{"compound": "triclinic NpInNa2Cl8", "space_group": "P-1, no. 2", "method": "r²SCAN+rVV10", "electron DOS mass m_de [m_0]": 0.48, "effective conduction band density of states (300 K) [cm^-3]": 8.4e+18, "ΔE to next CB (same spin) [eV]": 0.61, "energy of the opposite-spin conduction band minimum above the CBM [eV]": 0.13, "hole effective mass m_h* [m_0]": 38, "m*_DOS,h [m_0]": 10}
{"compound": "monoclinic CrAlNa2O4", "space_group": "P2/m, no. 10", "method": "r²SCAN+U", "electron DOS mass m_de [m_0]": 2.2, "effective conduction band density of states (300 K) [cm^-3]": 8.4e+19, "ΔE to next CB (same spin) [eV]": 0.42, "hole effective mass m_h* [m_0]": 4.0, "m*_DOS,h [m_0]": 5.4, "300 K effective density of valence-band states N_V [cm^-3]": 3.1e+20}
{"compound": "triclinic Cu6OF11", "space_group": "P1, no. 1", "method": "r2SCAN meta-GGA", "electron DOS mass m_de [m_0]": 6.0, "effective conduction band density of states (300 K) [cm^-3]": 3.7e+20, "ΔE to next CB (same spin) [eV]": 0.04, "energy of the opposite-spin conduction band minimum above the CBM [eV]": 0.71, "hole effective mass m_h* [m_0]": 6.6, "m*_DOS,h [m_0]": 5.5}
{"compound": "orthorhombic GaScMgO4", "space_group": "Imma, no. 74", "method": "r2SCAN meta-GGA", "electron DOS mass m_de [m_0]": 0.45, "effective conduction band density of states (300 K) [cm^-3]": 7.6e+18, "spacing of the two lowest CBs [eV]": 1.27, "hole effective mass m_h* [m_0]": 2.0, "m*_DOS,h [m_0]": 3.4, "300 K effective density of valence-band states N_V [cm^-3]": 1.6e+20}